Computed values

Calculations on ZnRh2Se4 (Fd-3m, no. 227) (temperature: 600, bands: hse06, carriers: electrons, doping: 19) with strained cells' stresses (r²SCAN+rVV10) yield a longitudinal modulus C_L as entered in AMSET of 151 GPa.